Simulation summary

r²SCAN ΔSCF on HSE06 geometries run on HfO2 (monoclinic, (001) orientation) on SiO2 (amorphous), O atom (bonded to 2 Si at 1.61 to 1.63 Å with an angle of 149°; 3.4 Å from the defect's centre; 1.4 Å into the amorphous SiO2 from the interface) at an O vacancy (charge 0; 4.6 Å into the amorphous SiO2 from the interface) in a stack (remark: atoms' shifts narrowly missed their lab check; one small model of the interface) finished: core-level O 1s binding-energy shift (relative to the same atom without the defect) = 0.01 eV